Formula; Space group; Functional; Result
Ti3InB4; P-6m2; PBE; formation energy -0.85 eV atom⁻¹
Co5Pt; R32; r2SCAN; mean atomic volume 11.6 Å³ per atom
orthorhombic Li2CoCl4 spinel; -; r2SCAN+rVV10; mean atomic volume 19.1 Å³ per atom
RbZnAuSe2; Cmme; HSEsol; "calculated minimum direct band gap 2.38 eV; volumetric mass density 6.18 g/cm³; energy relative to competing phases 7 meV atom⁻¹"
Sr3Sc2P4; C2/c; r2SCAN; "volumetric mass density 3.17 g/cm³; E_coh per atom 4.41 eV atom⁻¹"
Ta2Ir2InSb; I-42d; PBE; mean atomic volume 20.2 Å³ per atom
lithium antimonate (LiSbO3); Pnna; r2SCAN; "modulus of rigidity 70.8 GPa; Young's modulus 176 GPa"
AgF2; Cmce; r2SCAN; "energy cost of F2 loss 3.25 eV per molecule; mass of F2 liberated in step 1 per unit mass of starting material 8.7 %"